According to HSE06, PtB (platinum monoboride) in P63/mmc (remark: without LO-TO splitting) has a highest zone-center phonon frequency of 753 cm⁻¹. According to HSE12, Pd2Au in I4/mmm (remark: without LO-TO splitting) has a highest zone-center phonon frequency of 182 cm⁻¹. At the PBEsol level, Ag2HfCl6 in R-3 (remark: without LO-TO splitting) shows a highest zone-center phonon frequency of 326 cm⁻¹. At the rev-vdW-DF2 level, LiO2Cl in Cmcm (remark: doubtful: the differences between the cells may be largely numerical noise or rounding; without LO-TO splitting) shows a highest zone-center phonon frequency of 758 cm⁻¹. According to PET-OMat-S (machine-learned potential), In4AlGaN6 in Pm (-1% strain applied along the [100] axis) (remark: without LO-TO splitting) has a highest zone-center phonon frequency of 649 cm⁻¹. According to HSE06, Al2InP3 in P6322 ((10-10) plane strained biaxially by -2.4%) (remark: without LO-TO splitting) has a highest zone-center phonon frequency of 393 cm⁻¹. At the PET-MAD-S 1.6 (machine-learned potential) level, CSi9 in R3m (remark: without LO-TO splitting) shows a highest zone-center phonon frequency of 757 cm⁻¹. According to GAM, TiIr2In in Fm-3m (remark: without LO-TO splitting) has a highest zone-center phonon frequency of 223 cm⁻¹. At the PET-MAD-S 1.6 (machine-learned potential) level, In6AlAs6Bi in R3m (remark: without LO-TO splitting) shows a highest zone-center phonon frequency of 298 cm⁻¹. According to PET-OMAD-S (machine-learned potential), RbScO2 in P63/mmc (at 6 GPa) (remark: without LO-TO splitting) has a highest zone-center phonon frequency of 621 cm⁻¹. According to LDA, CsRbHCl in R3m (+0.8% biaxial strain in the (0001) plane) (remark: without LO-TO splitting) has a highest zone-center phonon frequency of 580 cm⁻¹. At the PET-MAD-S 1.6 (machine-learned potential) level, Sr6Cu2AuBi3 in Immm (at the lattice parameters of Ca6Cu2AuBi3) (remark: without LO-TO splitting) shows a highest zone-center phonon frequency of 163 cm⁻¹. At the r2SCAN level, Mg2HfS3O in Cm (remark: without LO-TO splitting) shows a highest zone-center phonon frequency of 547 cm⁻¹. According to PBEsol, YTaAl4 in F-43m (remark: without LO-TO splitting) has a highest zone-center phonon frequency of 480 cm⁻¹. According to HSE06, WRu2Zn in Fm-3m (at p = 5 GPa) (remark: without LO-TO splitting) has a highest zone-center phonon frequency of 268 cm⁻¹. At the PBEsol level, ScGa2AlN4 in R-3m (remark: without LO-TO splitting) shows a highest zone-center phonon frequency of 710 cm⁻¹.